Calculated properties

Task: estimate the r2SCAN+rVV10 result for monoclinic Mg2HgZn2Se5 in C2, no. 5.
Answer: bulk modulus B_0 57 GPa

Task: estimate the r2SCAN result for hexagonal SmZnSn in P6_3/mmc, no. 194.
Answer: bulk modulus B_0 69 GPa

Task: estimate the r2SCAN result for trigonal V2Mn3Al in P-3m1, no. 164.
Answer: bulk modulus B_0 97 GPa

Task: estimate the r2SCAN result for tetragonal TiTaN in P4/nmm, no. 129.
Answer: bulk modulus B_0 246 GPa

Task: estimate the PBEsol result for orthorhombic Ac3Bi2Te in Immm, no. 71.
Answer: bulk modulus B_0 52 GPa

Task: estimate the r2SCAN+rVV10 result for β-germanium diselenide in P2_1/c, no. 14.
Answer: bulk modulus B_0 14 GPa

Q: What does r2SCAN+rVV10 give for perovskite barium zirconium sulfide?
A: The bulk modulus B_0 is 79 GPa.

Q: What does r2SCAN+rVV10 give for NaAlO2 in Pna21?
A: The bulk modulus B_0 is 90 GPa.

Task: estimate the r2SCAN result for B2 ScCd in Pm-3m.
Answer: bulk modulus B_0 74 GPa

Q: What does r2SCAN give for TbV4Fe8 in I4/mmm?
A: The bulk modulus B_0 is 134 GPa.

Q: What does r2SCAN give for Sr-gehlenite (Sr2Al2SiO7) in Cmm2, no. 35?
A: The bulk modulus B_0 is 103 GPa.

Q: What does r2SCAN give for YCuSb2 in P4/nmm?
A: The bulk modulus B_0 is 76 GPa.